First-principles data

## RbAgS₃ in #15, (001) surface, film thickness 10.5 Å
DFT (PBEsol) results
electron affinity: 3.26 eV

## K2Sn3Te5 in C2/m, (010) surface, 9.0 Å film
HISS results
electron affinity: 4.28 eV

## monoclinic hafnium oxide, (110) surface, film thickness 3.6 Å
r2SCAN meta-GGA results
electron affinity: 2.26 eV
measured: HfO2 (phase not stated): electron affinity 2.5 eV

## K₂TlPO₄ in #44, (100) surface, film thickness 11.3 Å
DFT (PBEsol) results
electron affinity: 1.33 eV